First-principles data

| Formula | Space group | Case | Functional | Result |
|---|---|---|---|---|
| rhombohedral O9 Sc2 Se3 | No. 160 | - | r2SCAN+rVV10 | shear modulus G 14 GPa; E-modulus 38 GPa |
| Ti2ON2 | C2/m | (001) surface | r²SCAN | ionization energy 6.02 eV |
| orthorhombic Fe1 K4 Te3 | No. 62 | - | r²SCAN | ρ 3.04 g/cm³; formation energy with respect to competing phases 32 meV atom⁻¹; cohesive energy of the solid 2.82 eV per atom |
| CaPtGa2O5 | Cmcm | - | r²SCAN | calculated energy gap 2.55 eV |
| orthorhombic Fe1 Pd1 Sb4 | No. 18 | - | r²SCAN | total magnetic moment per atom 0.00 μ_B/atom |
| orthorhombic Pd1 Si1 V1(100) slab | No. 62 | - | r²SCAN | electron work function 3.89 eV |
| LaCo2Ir2B4 | P-4 | (100) surface | r²SCAN | electron work function 2.79 eV |
| monoclinic Co2 Ge2 Pd1 Pt1 | No. 11 | - | r²SCAN | total magnetic moment per atom 0.27 μ_B/atom |